{"formula": "(110) chalcopyrite NaPN2 surface", "case": "7.0 Å slab", "xc": "PBEsol", "mean distance to the nearest neighbour [Å]": 1.792, "distance between the film's outermost nuclei [Å]": 6.319, "shortest distance between two atoms [Å]": 1.530}